## Pt2Si3 (P6_3/mmc)
rev-vdW-DF2 results
remark: has imaginary modes
nearest-neighbour Pt-Pt distance: 2.732 angstrom
nearest Pt–Si separation: 2.431 angstrom
nearest-neighbour Si-Si distance: 2.769 angstrom